First-principles data

Crystal & Space group & Theory & Remark & Enthalpy of formation [eV/atom] \\
\hline
SnPbO2 & Cmc21 & MACE-MPA-0 (machine-learned potential) & doubtful: it includes the strain energy of another functional's geometry & -1.26 \\
V2W3N5 & P-6m2 & DFT (PBE) & - & -0.55 \\